DFT results

Cd5HgS4Se2 (C2) by rVV10 => average distance between Hg and its 2 nearest neighbours 2.450 Å, average distance between Cd and its 2 nearest neighbours 2.589 Å
Cd3HgO4 (P2/m) by rVV10 => average distance between Hg and its 2 nearest neighbours 2.400 Å, average distance between Cd and its 2 nearest neighbours 2.386 Å